First-principles data

Compound  Symmetry  Case  Method  Magnetization M [Bohr magnetons per atom]  experiment
CoFe  Cmmm  -  GGA-PBEsol  2.19  CoFe (ordered CsCl type, Pm-3m): saturation moment per atom 2.5 μB (298 K, atomically ordered, approximate value)
Li₆MnO₅  I4mm  -  PBE+U  0.25  -
Ce₃Tl  Pm-3m  under biaxial strain of +3% in the (001) plane  GGA-PBEsol  0.62  -
CoNi  R-3m  -  revTPSS  1.14  Co0.5Ni0.5 (alloy, Fm-3m): saturation moment per atom 1.14 μB